With LAK on r2SCAN geometries, we obtain for an O atom (bonded to 1 In and 2 Ga; 3.32 Å from the defect) at an O vacancy (charge 0; the missing O was bonded to 1 In and 2 Ga; nearest metals Ga at 1.6 Å, In at 1.7 Å, Ga at 1.9 Å, Ga at 3.0 Å and Ga at 3.4 Å) in amorphous indium gallium oxide with an atomic In:Ga ratio of 1:2 (remark: such values missed their lab check; a learned potential made the glass) a quadrupole coupling C_Q of ¹⁷O of 4.99 MHz.